DFT results

formula & symmetry & method & theoretical E$_{g}$ (direct) [eV] \\
\hline
InGa4AlN6 & Pmm2 & vdW-DF & 1.662 \\